DFT results

orthorhombic Cr₃GeC (Cmcm, No. 63)
functional: DFT (r2SCAN)
energy of formation: -0.04 eV per atom

hexagonal intermetallic Sr₂PtGa₃ (P6₃/mmc, No. 194)
functional: DFT (r2SCAN)
energy of formation: -0.68 eV per atom

monoclinic MnAg₃Cl₂F₆ (C2/m, No. 12)
functional: r2SCAN+U
energy of formation: -1.63 eV per atom

orthorhombic intermetallic Y₂Cu₅Ga₃ (Ibam, No. 72)
functional: DFT (r2SCAN)
energy of formation: -0.39 eV per atom

Y7Pt2Se2 (Imm2)
functional: DFT (r2SCAN)
energy of formation: -1.27 eV per atom

tetragonal rubidium palladium hydride Rb₃PdH₅ (P4/mbm, No. 127)
functional: DFT (r2SCAN)
energy of formation: -0.33 eV per atom

tetragonal magnesium rhodium silicide Mg₂RhSi₂ (P4/mbm, No. 127)
functional: DFT (r2SCAN)
energy of formation: -0.47 eV per atom

orthorhombic Pd₄GeAs (Pnma, No. 62)
functional: DFT (r2SCAN)
energy of formation: -0.46 eV per atom

tetragonal intermetallic SrAgGa₃ (I4mm, No. 107)
functional: DFT (r2SCAN)
energy of formation: -0.41 eV per atom

rhombohedral Sc₈CO₃N₄ (R-3m, No. 166)
functional: DFT (r2SCAN)
energy of formation: -2.49 eV per atom

tetragonal Ca₄GeSe₅ (I4, No. 79)
functional: r2SCAN+rVV10
energy of formation: -1.88 eV per atom

Cu6GeMoS8 (P63mc)
functional: DFT (r2SCAN)
energy of formation: -0.49 eV per atom

orthorhombic intermetallic Y₄CoSn₈ (Pmm2, No. 25)
functional: DFT (r2SCAN)
energy of formation: -0.56 eV per atom

hexagonal intermetallic CaMg₆Ag₄ (P-6m2, No. 187)
functional: DFT (r2SCAN)
energy of formation: -0.15 eV per atom

orthorhombic intermetallic Ag₃In (Pmm2, No. 25)
functional: DFT (r2SCAN)
energy of formation: -0.03 eV per atom

Mg2Al (C2/m)
functional: DFT (r2SCAN)
energy of formation: 0.04 eV per atom

hexagonal intermetallic LaMg₃Zn₃ (P6₃/m, No. 176)
functional: DFT (r2SCAN)
energy of formation: -0.15 eV per atom

monoclinic intermetallic Sr₂Au₂Sn (C2/c, No. 15)
functional: DFT (r2SCAN)
energy of formation: -0.80 eV per atom

Ba3Pd2In3 (Cmcm)
functional: DFT (r2SCAN)
energy of formation: -0.63 eV per atom

TlSe-type InTlS₂ (I4/mcm, No. 140)
functional: r2SCAN+rVV10
energy of formation: -0.68 eV per atom

orthorhombic ZnCs₂I₂Br₂ (Ama2, No. 40)
functional: r2SCAN+rVV10
energy of formation: -1.50 eV per atom

monoclinic Pd(NH₃)₄Cl₂·4NH₃ (P2₁/c, No. 14)
functional: r2SCAN+rVV10
energy of formation: -0.47 eV per atom

trigonal yttrium scandium uranium oxide YScUO₆ (P-31c, No. 163)
functional: DFT (r2SCAN)
energy of formation: -3.60 eV per atom

TlScS2 (R-3m)
functional: DFT (r2SCAN)
energy of formation: -1.59 eV per atom